Calculations on the (11-20) face of CdHg2Te3 (space group P3m1) (6.9 Å thick film) with PET-OMAD-S (machine-learned potential) yield a surface energy of 0.21 J/m2.
Calculations on the (001) surface of NaSb (space group P21/c) (11.0 Å film) with DFT-PBEsol yield a surface energy of 0.23 J/m2.
Calculations on the (11-20) face of hexagonal titanium diboride (7.5 Å thick film) with DFT-PBE (remark: doubtful: it includes the strain energy of another functional's geometry) yield a surface energy of 4.04 J/m2.
With WC, we obtain for the (11-20) face of In2NP (space group P3m1) (3.9 Å thick film) a surface energy of 0.50 J/m2.
Calculations on the (0 1 0) face of ZrTi2N3 (space group Immm) (8.7 Å thick film) with DFT-PBEsol yield a surface energy of 1.50 J/m2.
Calculations on the (11-20) face of In3GaN3As (space group P3m1) (5.4 Å thick film) with revPBE+D3(BJ) (remark: doubtful: it includes the strain energy of another functional's geometry) yield a surface energy of 1.00 J/m2.
Calculations on the (11-20) surface of InGaAsSb (space group R3m) (8.5 Å film) with DFT (LDA) yield a surface energy of 0.46 J/m2.
With PW91, we obtain for the (100) surface of PdNiGeSi (space group Pmn21) (5.2 Å film) (remark: doubtful: it includes the strain energy of another functional's geometry) a surface energy of 1.21 J/m2.
Calculations on the (100) surface of epsilon-Ti2N (space group P42/mnm) (12.4 Å film) with DFT-PBEsol (remark: doubtful: it includes the strain energy of another functional's geometry) yield a surface energy of 3.32 J/m2.
Calculations on the (110) surface of LiMgPdHg (space group F-43m) (4.6 Å film) with DFT-PBEsol (remark: doubtful: it includes the strain energy of another functional's geometry) yield a surface energy of 0.90 J/m2.
Calculations on the (10-10) face of Sc2VN3 (space group P-3m1) (7.9 Å thick film) with PET-OMat-S (machine-learned potential) yield a surface energy of 2.10 J/m2.
With SevenNet-l3i5 (machine-learned potential), we obtain for the (1 0 0) face of TiNbO4 (space group I-4m2) (5.9 Å thick film) a surface energy of 0.64 J/m2.
Calculations on the (1 0 0) face of In2AlSb2As (space group Imm2) (8.8 Å thick film) with DFT-PBE (remark: doubtful: it includes the strain energy of another functional's geometry) yield a surface energy of 0.38 J/m2.
Calculations on the (11-20) face of Si2CGe (space group R3m) (5.2 Å thick film) with SevenNet-l3i5 (machine-learned potential) yield a surface energy of 0.77 J/m2.
With DFT-PBE, we obtain for the (10-10) surface of Ti2CN (space group R-3m) (5.2 Å film) (remark: doubtful: it includes the strain energy of another functional's geometry) a surface energy of 3.62 J/m2.
Calculations on the (110) surface of Mg4ZnO5 (space group I4/m) (14.2 Å film) with SevenNet-l3i5 (machine-learned potential) yield a surface energy of 1.46 J/m2.
With DFT-PBE, we obtain for the (1 0 0) face of Ru2GeSi (space group P2_1) (9.6 Å thick film) a surface energy of 1.77 J/m2.
Calculations on the (0 0 1) face of magnesium tantalate (space group P4_2/mnm) (18.4 Å thick film) with MS2 (remark: doubtful: it includes the strain energy of another functional's geometry) yield a surface energy of 2.21 J/m2.
Calculations on the (0 1 0) face of MgCd2SeTe2 (space group Cm) (6.7 Å thick film) with DFT-PBEsol yield a surface energy of 0.34 J/m2.
Calculations on the (1 1 0) face of gold (space group Im-3m) (9.2 Å thick film) with PBE+D3(BJ) (remark: doubtful: it includes the strain energy of another functional's geometry) yield a surface energy of 1.36 J/m2. When Au (Fm-3m) is measured, the mean surface energy is 1.41 J/m² (near melting point).
Calculations on the (100) surface of Pb2SnSeTe2 (space group Imm2) (8.9 Å film) with DFT-PBEsol yield a surface energy of 0.32 J/m2.
With rev-vdW-DF2, we obtain for the (1 1 0) face of niobium monocarbide (space group F-43m) (3.4 Å thick film) (remark: doubtful: it includes the strain energy of another functional's geometry) a surface energy of 2.32 J/m2. In the lab, NbC (Fm-3m) shows a mean surface energy of 2.35 J/m².
Calculations on the (0 0 1) face of GaAl2 (space group C2/m) (18.8 Å thick film) with PET-OMAD-S (machine-learned potential) yield a surface energy of 0.77 J/m2.
With DFT-r2SCAN, we obtain for the (10-10) face of 2H-aluminium phosphide (6.7 Å thick film) a surface energy of 0.90 J/m2.
Calculations on the (1 0 0) face of Cd4HgTe5 (space group I-4) (15.4 Å thick film) with DFT-PBEsol yield a surface energy of 0.48 J/m2.
Calculations on the (1 1 0) face of PtNiAl2 (space group Pmmm) (10.6 Å thick film) with DFT-PBE yield a surface energy of 1.24 J/m2.
With DFT-PBE, we obtain for the (100) surface of TiPd2Ag (space group Pmmn) (6.9 Å film) a surface energy of 1.29 J/m2.
Calculations on the (1 1 0) face of TiRu2Cu (space group P4/mmm) (8.7 Å thick film) with DFT (LDA) (remark: doubtful: it includes the strain energy of another functional's geometry) yield a surface energy of 2.34 J/m2.
With PET-OMAD-S (machine-learned potential), we obtain for the (1 0 0) face of Pt2GeSi (space group Pmma) (9.9 Å thick film) a surface energy of 0.70 J/m2.
With DFT-PBE, we obtain for the (100) surface of Ga2InPAs2 (space group I-4m2) (4.0 Å film) (remark: doubtful: it includes the strain energy of another functional's geometry) a surface energy of 0.43 J/m2.
Calculations on the (010) surface of InGa3As3Sb (space group Cm) (8.3 Å film) with MACE-MPA-0 (machine-learned potential) yield a surface energy of 0.44 J/m2.
Calculations on the (10-10) face of Ti2Ga (space group P6_3/mmc) (11.6 Å thick film) with vdW-DF-C09 (remark: doubtful: it includes the strain energy of another functional's geometry) yield a surface energy of 2.55 J/m2.